DFT results

r²SCAN predicts that the RbBaYWO$_{6}$(001) surface (P4/nmm) has an ionization energy of 3.99 eV.